Calculated properties

radium aluminum silicide RaAl3Si [P4/nmm] by DFT (r2SCAN) => surface energy of the lowest termination of the easiest face 0.45 J/m², work function of the lowest termination of the easiest face 1.86 eV
Th2N2Te [P4_2/nmc] by HSE06 with spin-orbit coupling where it matters, averaged at 300 K, over all directions => mean hole mass in HSE06 0.89 mₑ